First-principles data

Q: What does r2SCAN give for CuRh4Y5 (#123)?
A: The EFG Vzz (Cu) is 0.70 ×10²¹ V/m², the asymmetry parameter η of the Cu EFG tensor is 0.00, the unsigned quadrupole coupling constant (QCC) of Cu is 3.74 MHz and the highest nuclear quadrupole resonance frequency of copper is 1.87 MHz.

Q: What does r2SCAN+rVV10 give for NiPtBi (P-3m1)?
A: The EFG Vzz (Ni) is -2.66 ×10²¹ V/m², the asymmetry parameter η of the Ni EFG tensor is 0.00, the unsigned quadrupole coupling constant (QCC) of Ni is 10.4 MHz, the highest nuclear quadrupole resonance frequency of nickel is 5.21 MHz, the EFG Vzz (Bi) is 4.17 ×10²¹ V/m² and the asymmetry parameter η of the Bi EFG tensor is 0.00.